Simulation summary

AlGaP<sub>2</sub>Te<sub>6</sub>Se<sub>2</sub> (P1, No. 1) / DFT-LDA (remark: doubtful: it includes the strain energy of another functional's geometry) / energy of mixing from AlPTe3Se and GaPTe3Se in the P1 structure 0.047 meV/atom